First-principles data

With r²SCAN, we obtain for the (110) Ni3Si surface in Pm-3m, no. 221 (without spin polarization) a surface energy of 2.55 J/m². Calculations on RaSbO2Cl in Cmcm with r2SCAN+rVV10 yield a formation energy of -2.33 eV per atom. Calculations on KCu4As2 in R-3m, no. 166 with r²SCAN yield a formation energy of -0.23 eV per atom. With r2SCAN+rVV10, we obtain for Ge3Te2I2 in R-3m, no. 166 a density of 5.71 g/cm³ and a cohesive energy of 3.00 eV/atom. Calculations on the (310) surface of HgZn2Te2Se in Cmc21 with r2SCAN+rVV10 yield a surface energy of 0.36 J/m². Calculations on Hf2GaSi in Amm2, no. 38 with r²SCAN yield a formation energy of -0.75 eV per atom. Calculations on AgAsO3 in R-3, no. 148 with HSE06 yield a computed least direct gap of 2.21 eV. With r²SCAN, we obtain for the (011) La2Ir5B4 surface in Fmmm, no. 69 a surface energy of 1.83 J/m². Calculations on the (111) fluorite-type RaF2 surface with r2SCAN+rVV10 yield a surface energy of 0.40 J/m². With r²SCAN, we obtain for MnZnGe in P4/nmm, no. 129 a density of 6.77 g/cm³, an energy above competing phases of 38 meV/atom, a cohesive energy of 2.93 eV/atom and a states at Fermi level of 0.40 per eV per atom. With r2SCAN+U, we obtain for Ag3NiF6 in P21/c, no. 14 a density of 6.16 g/cm³ and an energy above competing phases of 12 meV/atom. With r2SCAN+rVV10, we obtain for the (310) Hg3Te2Br2 surface in I213, no. 199 a surface energy of 0.35 J/m². Calculations on RbHTeO3 in P-1 with r²SCAN yield a magnetic moment of 0.00 μB per atom. With r2SCAN with spin-orbit coupling, by independent particles and with the shift to HSE06's gap, where absorption reaches 1 per μm, we obtain for BiInO3 in Pna21, no. 33 (gap: HSE06, wavelength: 589, thickness: 500) (remark: by direct transitions alone, 0.09 eV above the indirect gap) a photon energy at which absorption reaches 1 per μm with spin-orbit coupling of 3.86 eV. With r²SCAN, we obtain for Zr4AuIn3 in P4/mmm, no. 123 a volume of 21.3 Å³ per atom. With r²SCAN, we obtain for NbVP in Pnma, no. 62 a magnetic moment of 0.00 μB per atom.